Simulation summary

[rSCAN] MoSi2-type Au2Al (I4/mmm), biaxially strained by +1% in the (001) plane, cell otherwise fixed: electronic density of states near the Fermi level (within about 0.2 eV) = 0.233 states/eV per atom, average electron speed at the Fermi level = 12.14 10⁵ m/s
[DFT (PBEsol)] CrNi3Zn2 (P4/mmm): electronic density of states near the Fermi level (within about 0.2 eV) = 0.678 states/eV per atom, G_VRH = 91.01 GPa, E_VRH = 236.6 GPa, second-order elastic constant C11 = 347.0 GPa, second-order elastic constant C12 = 83.19 GPa, second-order elastic constant C13 = 163.4 GPa
[r2SCAN meta-GGA] cubic Y2IrRh (Fm-3m): electronic density of states near the Fermi level (within about 0.2 eV) = 0.397 states/eV per atom, average electron speed at the Fermi level = 4.844 10⁵ m/s, direction-averaged Drude plasma frequency = 3.965 eV, directionally averaged resistivity–mean free path product = 19.01 10⁻¹⁶ Ω m²
[optPBE-vdW] tetragonal TiNi2P2 (I4/mmm), with the lattice vectors of ScNi2P2: electronic density of states near the Fermi level (within about 0.2 eV) = 0.541 states/eV per atom
[DFT-LDA] CaRh3SnGe (P-6m2) (remark: doubtful): electronic density of states near the Fermi level (within about 0.2 eV) = 0.351 states/eV per atom
[DFT (PBEsol)] Sc4NbTe4 (C2/m): electronic density of states near the Fermi level (within about 0.2 eV) = 0.825 states/eV per atom
[OFR2] tetragonal VIr2Zn (P4/mmm), biaxially strained by +2% in the (001) plane, cell otherwise fixed: electronic density of states near the Fermi level (within about 0.2 eV) = 0.772 states/eV per atom, average electron speed at the Fermi level = 4.660 10⁵ m/s, strain energy per atom = 17.77 meV atom⁻¹, mean in-plane stress σ_∥ (positive = tensile) = 10.23 GPa
[r2SCAN meta-GGA] tetragonal ZrNi2Si2 (I4/mmm), with the lattice vectors of TaNi2Si2: electronic density of states near the Fermi level (within about 0.2 eV) = 0.677 states/eV per atom
[HSE06 hybrid DFT] orthorhombic Cu3Ag (Cmmm): electronic density of states near the Fermi level (within about 0.2 eV) = 0.233 states/eV per atom, average electron speed at the Fermi level = 12.10 10⁵ m/s
[AM05] orthorhombic Mn2C (Pnnm): electronic density of states near the Fermi level (within about 0.2 eV) = 0.593 states/eV per atom, spin polarisation in the vicinity of the Fermi level = -21.14 %, maximum site-projected spin moment = 2.323 μB
[HSE06 hybrid DFT] CaPtAs (P-6m2): electronic density of states near the Fermi level (within about 0.2 eV) = 0.357 states/eV per atom
[SCAN] CaY3 (Pmm2): electronic density of states near the Fermi level (within about 0.2 eV) = 1.957 states/eV per atom, average electron speed at the Fermi level = 2.083 10⁵ m/s, energy difference ΔE with respect to the P-6m2 phase = 50.42 meV atom⁻¹
[r2SCAN meta-GGA] trigonal WReS3Se (P3m1): electronic density of states near the Fermi level (within about 0.2 eV) = 0.468 states/eV per atom
[r2SCAN+SOC] rhombohedral La2PtS (R-3m): electronic density of states near the Fermi level (within about 0.2 eV) = 0.603 states/eV per atom, average electron speed at the Fermi level = 2.274 10⁵ m/s
[HISS] orthorhombic Nb2PtSi2 (Immm): electronic density of states near the Fermi level (within about 0.2 eV) = 0.260 states/eV per atom
[r2SCAN meta-GGA] C15 TiCo2 (Fd-3m), +3.6% shear strain between [001] and [110]: electronic density of states near the Fermi level (within about 0.2 eV) = 1.340 states/eV per atom, strain energy per atom = 6.459 meV atom⁻¹, shear stress component = 4.828 GPa
[LAK] hexagonal ScZr2Al6 (P6/mmm), with the lattice vectors of ScZr2Ga6: electronic density of states near the Fermi level (within about 0.2 eV) = 0.365 states/eV per atom
[HSE06 hybrid DFT] orthorhombic Ru7Pt (Fmm2): electronic density of states near the Fermi level (within about 0.2 eV) = 0.695 states/eV per atom
[DFT-LDA] orthorhombic PtBiTe (Pmn2_1), +1.6% uniaxial deformation along [001]: electronic density of states near the Fermi level (within about 0.2 eV) = 0.533 states/eV per atom
[TPSS] Y2CoNiB2N2 (P-4m2): electronic density of states near the Fermi level (within about 0.2 eV) = 0.353 states/eV per atom
[HSE06 hybrid DFT] hexagonal MgLaSn (P6_3/mmc): electronic density of states near the Fermi level (within about 0.2 eV) = 0.508 states/eV per atom
[r2SCAN+rVV10] rhombohedral Sr2Au3Ge (R-3m): electronic density of states near the Fermi level (within about 0.2 eV) = 0.374 states/eV per atom
[MS1] hexagonal Co3N (P6_322), biaxially strained by -2.25% in the (11-20) plane, cell otherwise fixed: electronic density of states near the Fermi level (within about 0.2 eV) = 0.515 states/eV per atom, spin polarisation in the vicinity of the Fermi level = 0.15 %, maximum site-projected spin moment = 1.072 μB
[r2SCAN meta-GGA] orthorhombic MgZr3N (Pmmm), -1.2% uniaxial deformation along [100]: electronic density of states near the Fermi level (within about 0.2 eV) = 0.531 states/eV per atom, strain energy per atom = 1.822 meV atom⁻¹, uniaxial tensile stress (negative in compression) = -2.411 GPa